{"compound": "RbCsAg3AuSb2", "space_group": "Cm", "method": "N12", "remark": "doubtful: it includes the strain energy of another functional's geometry", "formation enthalpy [eV/atom]": -0.10}
{"compound": "TiSn₃Se₈", "space_group": "P2/m, No. 10", "method": "rVV10", "formation enthalpy [eV/atom]": -0.47}
{"compound": "Y₂Zn₄Al₃Ga", "space_group": "C222, No. 21", "method": "DFT (r2SCAN)", "formation enthalpy [eV/atom]": -0.48}
{"compound": "Be₂Mg₂OTe₃", "space_group": "P4̄m2, No. 115", "method": "MACE-MPA-0+D3(BJ) (machine-learned potential)", "formation enthalpy [eV/atom]": -0.64}
{"compound": "Zr₃Pt₆Fe₂Co", "space_group": "C2/m, No. 12", "method": "BEEF-vdW", "formation enthalpy [eV/atom]": -0.72}
{"compound": "CsSnSb", "space_group": "P3m1, No. 156", "method": "PET-OMAD-S (machine-learned potential)", "remark": "doubtful: it relaxed to a cell whose proportions differ from the given one's by over 8%", "formation enthalpy [eV/atom]": -0.35}
{"compound": "CsNa₂Bi", "space_group": "Pmmn, No. 59", "method": "DFT (LDA)", "formation enthalpy [eV/atom]": -0.43}
{"compound": "Cd2HgZn2Te5", "space_group": "R3m", "method": "DFT (r2SCAN)", "formation enthalpy [eV/atom]": -0.47}
{"compound": "LuInAl2O6", "space_group": "P-3m1", "method": "SevenNet-l3i5 (machine-learned potential)", "formation enthalpy [eV/atom]": -2.80}
{"compound": "Ta₃B₂S", "space_group": "P6₃/mmc, No. 194", "method": "hybrid DFT (HSE06)", "remark": "doubtful: it includes the strain energy of another functional's geometry", "formation enthalpy [eV/atom]": -0.87}
{"compound": "Li6AgAuO2", "space_group": "P-6m2", "method": "LAK", "remark": "doubtful: it includes the strain energy of another functional's geometry", "formation enthalpy [eV/atom]": -1.18}
{"compound": "LaCd₅", "space_group": "P6/mmm, No. 191", "method": "hybrid DFT (HSE06)", "formation enthalpy [eV/atom]": -0.28}
{"compound": "Sn₂Ge₃SiN₈", "space_group": "R3m, No. 160", "method": "optB88-vdW", "remark": "doubtful: it includes the strain energy of another functional's geometry", "formation enthalpy [eV/atom]": -0.10}
{"compound": "BNbO₄", "space_group": "F4̄3m, No. 216", "method": "DFT-PBEsol", "formation enthalpy [eV/atom]": -2.53}
{"compound": "silver metaborate", "space_group": "C2/m, No. 12", "method": "DFT (r2SCAN)", "formation enthalpy [eV/atom]": -1.63}
{"compound": "Ba₂SnPbO₆", "space_group": "Fm3̄m, No. 225", "method": "DFT (r2SCAN)", "formation enthalpy [eV/atom]": -2.18}
{"compound": "ZrNiGeSi", "space_group": "Pmn2₁, No. 31", "method": "AM05", "formation enthalpy [eV/atom]": -0.63}
{"compound": "CdCoSnSe₄", "space_group": "I4̄, No. 82", "method": "MACE-MPA-0 (machine-learned potential)", "remark": "not the ground state", "formation enthalpy [eV/atom]": -0.30}
{"compound": "Ba2NiCu", "space_group": "Amm2", "method": "hybrid DFT (HSE06)", "remark": "doubtful: it includes the strain energy of another functional's geometry", "formation enthalpy [eV/atom]": 0.07}
{"compound": "Hf3C2", "space_group": "R3m", "method": "PET-OMAD-S (machine-learned potential)", "formation enthalpy [eV/atom]": -0.82}
{"compound": "ZnCuSnSiAs4", "space_group": "I-4", "method": "PET-OMAD-S (machine-learned potential)", "formation enthalpy [eV/atom]": -0.06}
{"compound": "beta-magnesium pyrophosphate", "method": "DFT (r2SCAN)", "formation enthalpy [eV/atom]": -2.83}
{"compound": "Ti₃Mo₃Al₂", "space_group": "Pmm2, No. 25", "method": "TM", "remark": "doubtful: it includes the strain energy of another functional's geometry", "formation enthalpy [eV/atom]": -0.22}
{"compound": "NaRb₂TlF₆", "space_group": "R3̄, No. 148", "method": "r²SCAN+rVV10", "formation enthalpy [eV/atom]": -2.71}
{"compound": "Cd₄HgS₃Se₂", "space_group": "Imm2, No. 44", "method": "DFT (r2SCAN)", "formation enthalpy [eV/atom]": -0.68}
{"compound": "TiNbSnC", "space_group": "P-3m1", "method": "DFT-PBEsol", "formation enthalpy [eV/atom]": -0.68}
{"compound": "Ba3SrAsBiO", "space_group": "Imm2", "method": "hybrid DFT (HSE06)", "formation enthalpy [eV/atom]": -1.66}
{"compound": "BePb3Sn2Te6", "space_group": "C2/m", "method": "PET-OMAD-S (machine-learned potential)", "formation enthalpy [eV/atom]": -0.23}
{"compound": "ZrTaC", "space_group": "P21/m", "method": "DFT-PBEsol", "formation enthalpy [eV/atom]": -0.61}
{"compound": "WCo3Al2", "space_group": "P4/mmm", "method": "r²SCAN+rVV10", "formation enthalpy [eV/atom]": -0.30}
{"compound": "Ag₂ZnSiSTe₃", "space_group": "Cm, No. 8", "method": "r²SCAN+SOC", "formation enthalpy [eV/atom]": -0.27}
{"compound": "Mn3B4", "space_group": "Immm", "measured": "formation enthalpy -236.4 kJ/mol (orthorhombic, 298 K)", "method": "DFT-PBEsol", "formation enthalpy [eV/atom]": -0.46}